{"formula": "product complex of the gas-phase ligand exchange MoOCl3 + Al(N(CH3)2)3 → MoO(N(CH3)2)Cl2 + Al(N(CH3)2)2Cl", "case": "calculated as a doublet", "xc": "r2SCAN-D4//ωB97X-D3(BJ)", "remark": "not checked against measurements", "enthalpy at 298 K with respect to the infinitely separated reactants [kJ/mol]": -267.2}
{"formula": "cubic dysprosium(III) oxide", "case": "Ag at the Dy position, substitutional site 8a, coordination number 6 with O ligands, mean bond length at the site 2.28 Å", "xc": "G0W0@r2SCAN + r2SCAN relaxation energies", "remark": "less sure for a partly filled d or f shell; the host's gap may be too narrow; not converged with the cell's size; not checked against measurements", "charge-state transition level (−/2−) referenced to the VBM [eV]": 2.48}
{"formula": "amorphous multicomponent oxide with In, Ga and Zn cations in a mole ratio of 2:3:1", "case": "Zn atom (bonded to 4 O; 2.49 Å from the defect) at an O vacancy holding one H (charge -1; as H on metal; the missing O was bonded to 1 In, 2 Ga and 1 Zn; nearest metals Ga at 1.6 Å, Ga at 1.8 Å, Zn at 2.5 Å, In at 2.8 Å and Ga at 3.3 Å)", "xc": "HSE06 on r2SCAN geometries", "remark": "such values missed their lab check; a learned potential made the glass; metals trap two of the electrons, and in HSE06 such forms are almost never as stable as charge +1", "nuclear quadrupole coupling constant C_Q of ⁶⁷Zn [MHz]": 37.0}
{"formula": "monoclinic hafnium dioxide", "case": "complex of an O vacancy and Y at the Hf position, 3-fold Hf-coordinated O site, mean distance 2.08 Å, total magnetic moment 0 μB for q = -1 and 1 μB for q = -2", "xc": "HISS", "remark": "the pair isn't bound at some charges; such values missed their lab check", "vertical optical transition energy for electron ionization at q = -2 [eV]": 1.11}
{"formula": "α-cristobalite SiO2(101) slab bearing 4.9 single silanols (≡Si-OH) per square nanometer of surface", "case": "band of the bend of OH bonded to Si (mixed with the Si-O stretch of OH bonded to Si; motion of the slab's own bonds; the lower in wavenumber of 2 such; 4 modes per cell) at the reacting site before the step O-MoOCl3* + H2O → O-MoOCl2(OH)* + HCl (earlier: MoOCl4 binds at O-H and loses Cl as HCl), cell area 1.6 nm²", "xc": "r2SCAN+rVV10", "remark": "not checked against measurements", "absolute IR intensity A per cell (E-field perpendicular to the surface) [km/mol]": 200}
{"formula": "amorphous multicomponent oxide with In, Ga and Zn cations in a mole ratio of 4:1:1", "case": "O atom (bonded to 3 In; 3.83 Å from the defect) at an O vacancy (charge +2; the missing O was bonded to 3 In; nearest metals In at 2.3 Å, In at 2.4 Å, In at 2.8 Å, In at 3.6 Å and In at 3.6 Å)", "xc": "r2SCAN meta-GGA", "remark": "such values missed their lab check; a learned potential made the glass; includes a lasting rearrangement of the glass", "nuclear quadrupole coupling constant C_Q of ¹⁷O [MHz]": 5.83, "quadrupole asymmetry parameter η": 0.26}
{"formula": "non-crystalline In-Ga oxide of metal composition In:Ga = 2:1", "case": "In atom (bonded to 6 O; 3.38 Å from the defect) at an O vacancy holding one H (charge +1; as H on metal; the missing O was bonded to 2 In and 1 Ga; nearest metals Ga at 1.9 Å, In at 2.1 Å, In at 2.2 Å, In at 3.4 Å and In at 3.6 Å)", "xc": "r2SCAN meta-GGA", "remark": "not checked against measurements; a learned potential made the glass; without the cell's charged background, about 0.2 eV higher per unit of positive charge; with the core hole its sign may differ", "initial-state ΔBE(In 1s) vs. the In mean in the defect-free film [eV]": -0.23, "initial-state ΔBE(In 1s) vs. the same atom without the defect [eV]": -0.03}
{"formula": "amorphous SiOₓ with x = 1.75 (modelled as Si40O70)", "case": "reaction Si-Si + HBr → Si-Br + H-Si of one molecule with one Si-Si bond, at one 2.32 Å bond picked for a low transition state, with the attacked Si bonded to 3 O and 1 Si, and the leaving Si to 3 O and 1 Si at angles of 104°, 114° and 115° to the bond, at the transition state", "xc": "r2SCAN+rVV10", "remark": "the glass is a bond-switching model; other bonds change too", "imaginary vibrational frequency with the remaining glass atoms frozen [cm-1]": 665, "r(Si_attacked···Si_leaving) [Å]": 2.61, "Si–Br distance (attacked atom to the molecule's Br) [Å]": 2.98, "r(Br_mol···H_transferred) [Å]": 1.89, "distance between the leaving Si and the transferred H [Å]": 1.83}